Calculated properties

| Formula | Symmetry | System | Functional | Result |
|---|---|---|---|---|
| gaseous MnH(CO)4⁻ | - | doublet, anion of: tetracarbonylhydridomanganese | ωB97X-D3(BJ) | internuclear separation R(Mn–H) 1.598 angstrom; shortest center-to-ligand Mn-C distance 1.778 angstrom; longest center-to-ligand Mn–C distance 1.813 angstrom; smallest ∠(C–Mn–C) 97 degrees; largest C–Mn–C bond angle 155 degrees; min ∠C-Mn-H 80 degrees |
| Al | Fm-3m | Mn-H pair (Mn on Al's site and interstitial H), 108-site supercell | r2SCAN | Mn–H distance in the lowest-energy configuration found 1.73 angstrom |